DFT results

[ωB97M-V/SMD//B3LYP-D4] first transition state in the aqueous cleavage of the B-O bond of B(OH)2-OSi(OH)3 (a cluster model of borosilicate glass) by HF2⁻, 2 further explicit waters, etchant at 1 mol/L, associative path; at this point: B-F forms: Wiberg bond index of the B–O bond to the leaving group = 0.85, net atomic charge of the boron centre from intrinsic atomic orbitals = 0.92 e, IAO atomic charge on the departing O atom = -0.90 e, Wiberg bond index of the forming B–F bond = 0.29